DFT results

BiAs5Se2Te7, sheet, on the lattice of BiSb5Se2Te7 | LAK | reciprocal of the direction-averaged inverse hole effective mass: 1.085 mₑ
orthorhombic AsSbO4 (Pnna) | PBE (remark: doubtful) | reciprocal of the direction-averaged inverse hole effective mass: 1.655 mₑ
orthorhombic CsSnClI2 (Pmmm), -1% axial strain in the [010] direction | PBE+D3(BJ) | reciprocal of the direction-averaged inverse hole effective mass: 0.341 mₑ | total energy per atom referenced to zero strain: 0.741 meV atom⁻¹ | uniaxial stress (+ tensile, − compressive): -0.583 GPa
YTaO4 (I-4m2) | vdW-DF2 | reciprocal of the direction-averaged inverse hole effective mass: 2.901 mₑ
tetragonal Ca2ScNbO6 (P4/mmm), cell parameters taken from Sr2ScNbO6 | rSCAN | reciprocal of the direction-averaged inverse hole effective mass: 1.414 mₑ
SrPbZr2O6 (Pmm2), +1.6% biaxial strain in the (010) plane | PBE (remark: doubtful) | reciprocal of the direction-averaged inverse hole effective mass: 1.927 mₑ
BaSrHf2O6 (P4/mmm) | RPBE (remark: doubtful) | reciprocal of the direction-averaged inverse hole effective mass: 1.307 mₑ
Bi4Ti3O12 (C2/m), +1.6% biaxial strain in the (001) plane | LDA | reciprocal of the direction-averaged inverse hole effective mass: 1.734 mₑ
trigonal WMoSTe3 (P3m1), +1% axial strain in the [11-20] direction | rev-vdW-DF2 | reciprocal of the direction-averaged inverse hole effective mass: 1.040 mₑ | total energy per atom referenced to zero strain: 0.952 meV atom⁻¹ | uniaxial stress (+ tensile, − compressive): 1.372 GPa
In3AlO6 (R3) | revPBE (remark: doubtful) | reciprocal of the direction-averaged inverse hole effective mass: 2.407 mₑ
PbCdSe2 (P3m1) | TPSS | reciprocal of the direction-averaged inverse hole effective mass: 0.658 mₑ
tetragonal HfSnSi2O8 (I-4m2) | LDA | reciprocal of the direction-averaged inverse hole effective mass: 2.341 mₑ
trigonal Ga5AlP6 (P31m) | SCAN | reciprocal of the direction-averaged inverse hole effective mass: 0.300 mₑ
WTeMo2O12 (P4) | PBE (remark: doubtful) | reciprocal of the direction-averaged inverse hole effective mass: 1.860 mₑ
tetragonal RbTaO3 | PBEsol (remark: doubtful) | reciprocal of the direction-averaged inverse hole effective mass: 1.438 mₑ
orthorhombic Ca2TiSnO6 (Pmm2) | optB86b-vdW (remark: doubtful) | reciprocal of the direction-averaged inverse hole effective mass: 1.601 mₑ